Ta2Al3 (space group C2/m); MS-PBEl; volume 16.5 Å³/atom